Computed values

## Zn6SiGe2O12 (space group P1)
WC results
remark: doubtful: it includes the strain energy of another functional's geometry
energy of mixing from Zn2SiO4 and Zn2GeO4 in the R-3 structure: 3.142 meV/atom